Simulation summary

w-Al0.67Sc0.33N with Be at 12.5% of the metal sites and charge-balancing vacancies at 4.17% of the N sites, stress-free, single Al26Sc16Be6N46 special quasirandom structure, lowest-barrier path found without constraints for polarization reversal in 48 formula units
functional: LDA
remark: not checked against measurements
barrier height for polarization switching: 41.3 meV per formula unit

wurtzite-type AlN containing Hf at 12.5% of cation sites and charge-balancing cation vacancies at 4.17% of cation sites, zero stress, one Al40Hf6N48 SQS supercell, coherent switching path through the planar layered-hexagonal structure
functional: LDA
remark: not checked against measurements
barrier height for polarization switching: 106.1 meV per formula unit
ΔE between final and initial polarization states, E_final − E_initial, with dopants kept on their original sites: 4.4 meV per formula unit
c-axis spontaneous polarization, half the polarization change on switching: 117.5 μC/cm²

La,F-codoped polar orthorhombic HfO2 (Pca2₁) with La on 3.12% of cation sites and F on 1.56% of anion sites, unstressed, a single quasi-random Hf31LaO63F supercell, uniform P reversal in which polar and spacer layers trade places
functional: r2SCAN
remark: not checked against measurements
barrier height for polarization switching: 61.7 meV per formula unit
ΔE between final and initial polarization states, E_final − E_initial, with dopants kept on their original sites: 13.0 meV per formula unit
c-axis spontaneous polarization, half the polarization change on switching: 50.3 μC/cm²

In- and Nb-codoped o-Hf0.5Zr0.5O2 (Pca2₁), In at 12.5% and Nb at 12.5% of the cation sublattice, zero pressure, single Hf12Zr12In4Nb4O64 SQS realization, uniform (no nucleation or domain walls) switching through the tetragonal phase
functional: HSE06 on r2SCAN+rVV10 geometries
remark: not checked against measurements
barrier height for polarization switching: 43.5 meV per formula unit

defective WZ ZnO with an uncompensated vacancy fraction of 2.08% on the O sublattice, Zn48O47 cell at zero stress, uniform ferroelectric switching through the h-BN-like structure
functional: LDA
remark: not checked against measurements
barrier height for polarization switching: 126.6 meV per formula unit
ΔE between final and initial polarization states, E_final − E_initial, with dopants kept on their original sites: 0.0 meV per formula unit
c-axis spontaneous polarization, half the polarization change on switching: 88.9 μC/cm²

polar orthorhombic (Pca21) Hf0.5Zr0.5O2 with Ce on 6.25% of the cation sites, (111) film at +2% biaxial strain, one quasi-random Hf15Zr15Ce2O64 cell, uniform polarization reversal with oxygen crossing the cation planes, through Pbcm
functional: HSE06 on r2SCAN+rVV10 geometries
remark: not checked against measurements
barrier height for polarization switching: 190.7 meV per formula unit

polar orthorhombic (Pca21) Hf0.5Zr0.5O2 with Gd on 12.5% of the cation sites, Ti on 6.25% of the cation sites and compensating vacancies on 3.12% of the O sites, stress-free, one quasi-random Hf13Zr13Gd4Ti2O62 cell, uniform polarization reversal with oxygen crossing the cation planes, through Pbcm
functional: LDA
remark: not checked against measurements; the polar phase is strongly distorted
barrier height for polarization switching: 147.7 meV per formula unit
ΔE between final and initial polarization states, E_final − E_initial, with dopants kept on their original sites: 44.6 meV per formula unit
c-axis spontaneous polarization, half the polarization change on switching: 70.6 μC/cm²

Ca-doped wurtzite ZnO with Ca on 4.17% of cation sites, stress-free, single Zn46Ca2O48 special quasirandom structure, lowest-barrier path found without constraints for polarization reversal in 48 formula units
functional: PBEsol
remark: not checked against measurements
barrier height for polarization switching: 53.9 meV per formula unit